LDA predicts that Sr₂Ag₆AlGa₃ (P6̄m2) (remark: doubtful: it includes the strain energy of another functional's geometry) has an E_mix (ref. SrAg₃Ga₂ and SrAg₃Al₂, both P6/mmm) of 0.074 meV atom⁻¹.